DFT results

With transition-state theory on rev-vdW-DF2//r2SCAN+rVV10, we obtain for the reaction Si(nPr)(OMe)3 → Si(nPr)(OMe)2* + OMe* (Si(nPr)(OMe)3 = trimethoxy(propyl)silane) on a-Ta2O5 with a surface OH coverage of 4.7 per nm² (surface cell area 1.27 nm², p = 10 Pa) (remark: this method missed its lab check on sticking probabilities; one patch of a glass that a learned potential made; the product can fall back, so it assumes a further step that takes 1 s; the slab has a lower form) a log10 of the net rate per site in s⁻¹, ignoring competing reactions (150 °C) of -2.2, a log10 of the net rate per site in s⁻¹, ignoring competing reactions (250 °C) of -5.0, a log10 of the net rate per site in s⁻¹, ignoring competing reactions (350 °C) of -6.9 and a log10 of the net rate per site in s⁻¹, ignoring competing reactions (450 °C) of -8.2.